Ca₈AgN₄ in I4/m
functional: r²SCAN
ΔE<sub>f</sub>: -0.8 eV/atom

LiHf<sub>2</sub>VF<sub>11</sub> in C2/m
functional: r2SCAN+U
magnitude of the Hf quadrupole coupling constant: 1575 MHz
maximum hafnium nuclear quadrupole resonance (NQR) frequency: 334 MHz
V<sub>zz</sub> at the V nucleus: 0.68 ×10²¹ V/m²
EFG asymmetry parameter η at the V site: 0.91
magnitude of the V quadrupole coupling constant: 0.856 MHz
maximum vanadium nuclear quadrupole resonance (NQR) frequency: 0.167 MHz

SnGe2O4 in P42/mbc, 119Sn Mössbauer spectrum
functional: r²SCAN
Sn Mössbauer shift δ (w.r.t. CaSnO<sub>3</sub> or SnO<sub>2</sub>): 0.17 mm/s
nuclear quadrupole splitting of Sn: -0.23 mm/s
V<sub>zz</sub> at the Sn nucleus: 2.55 ×10²¹ V/m²
EFG asymmetry parameter η at the Sn site: 0.82

MnFeSe<sub>4</sub> in C2/m
functional: r2SCAN+rVV10
μ<sub>0M</sub>: 0.30 T
Fermi-level spin polarization: 54 %

Zr4Zn in I4/m
functional: r²SCAN
V<sub>zz</sub> at the Zr nucleus: 3.01 ×10²¹ V/m²
EFG asymmetry parameter η at the Zr site: 0.51
magnitude of the Zr quadrupole coupling constant: 12.8 MHz
maximum zirconium nuclear quadrupole resonance (NQR) frequency: 3.67 MHz
V<sub>zz</sub> at the Zn nucleus: 0.70 ×10²¹ V/m²
EFG asymmetry parameter η at the Zn site: 0.00

Cs<sub>2</sub>USBr<sub>5</sub> in I4mm
functional: HSE06
calculated min. direct gap: 2.88 eV

Hf<sub>3</sub>Ir<sub>2</sub>In<sub>3</sub> in P-62m
functional: r²SCAN
400–700 nm absorption cross section per volume of a sphere in water in the small-particle limit: 13 μm²/μm³
700–1350 nm absorption cross section per volume of a sphere in water in the small-particle limit: 4.0 μm²/μm³

V<sub>2</sub>W<sub>2</sub>Cr in C2/m
functional: r²SCAN
reflectance (λ = 450 nm): 57 %
reflectance (λ = 550 nm): 59 %
reflectance (λ = 633 nm): 59 %
reflectance (λ = 650 nm): 59 %

HfZrAl<sub>6</sub> in I4mm
functional: r²SCAN
magnitude of the Zr quadrupole coupling constant: 5.87 MHz
maximum zirconium nuclear quadrupole resonance (NQR) frequency: 1.76 MHz

BaAgCuF6 in C2
functional: r2SCAN+U
average QTAIM charge of Ag: 1.25 e
average QTAIM charge of Ba: 1.77 e
average QTAIM charge of Cu: 1.42 e
average QTAIM charge of F: -0.74 e

TaNbW in Cmcm
functional: r²SCAN
Fermi-level DOS including spin-orbit effects: 0.94 per eV per atom
atomisation energy per atom including spin-orbit effects: 7.20 eV/atom

LaYNi<sub>2</sub>P<sub>2</sub> in P-3m1
functional: r²SCAN
mean atomic volume: 18 Å³ per atom